First-principles data

When the gas-phase dissociation MoCl(PMe3)⁻ → Mo(PMe3)⁻ + Cl is calculated with ωB97M-V//ωB97X-D3(BJ) (remark: not checked against measurements), the D(0 K) is 5.34 eV.
When the gas-phase dissociation HfCp2Cl2⁺ → HfCpCl2 + Cp⁺ is calculated with ωB97M-V//ωB97X-D3(BJ) (remark: not checked against measurements), the D(0 K) is 3.90 eV.